Simulation summary

formula, symmetry, system, theory, remark, result
fluorite-type MgH2, -, -, rVV10, -, theoretical bandgap 0.0 eV
rhombohedral Ti2CoCuAl4, "R-3m, No. 166", -, r2SCAN meta-GGA, -, density of states within about 0.2 eV of the Fermi energy 0.753 states/eV per atom
Co4Pt5Ni, P2/m, -, PET-OMat-S (machine-learned potential), without LO-TO splitting, top zone-centre optical mode 237 cm^-1
As, Imma, -, rev-vdW-DF2, -, density of states within about 0.4 eV of the Fermi energy 0.130 states/eV per atom
TiMnRh2, P4/mmm, on the lattice of ScMnRh2, r2SCAN+SOC, -, magnetic moment 1.2 Bohr magnetons per atom
Cd2Zn4Se3S3, P1, -, Stillinger-Weber (force field), -, Voigt–Reuss–Hill shear modulus 35.44 GPa; isotropic Young's modulus in the Voigt–Reuss–Hill (VRH) scheme 91.75 GPa; ν (Hill average) 0.295; polycrystalline longitudinal sound velocity 4.957 km s⁻¹; vt (polycrystal) 2.675 km s⁻¹; Debye temperature from elastic wave velocities 313.1 K
orthorhombic BiVSe4, "Pnna, No. 52", on the lattice of BiTaSe4, DFT (PBEsol), -, magnetic moment 0.0 Bohr magnetons per atom
tetragonal PtTi, "P4/mmm, No. 123", -, HSE06 hybrid DFT, -, density of states within about 0.4 eV of the Fermi energy 0.741 states/eV per atom